DFT-PBEsol run on Al8NiCo3Ru4 in I4/mmm, #139 finished: formation energy per atom = -0.66 eV per atom
r2SCAN+D4 run on SbAsTe3 in C2/m, #12, nanosheet, 1 layer (remark: doubtful: it includes the strain energy of another functional's geometry) finished: formation energy per atom = 0.04 eV per atom
DFT-HSE06 run on YAlO2S in P4mm (remark: doubtful: it includes the strain energy of another functional's geometry) finished: formation energy per atom = -2.98 eV per atom
DFT-HSE06 run on Te4O9 in R-3 (remark: doubtful: it includes the strain energy of another functional's geometry) finished: formation energy per atom = -0.90 eV per atom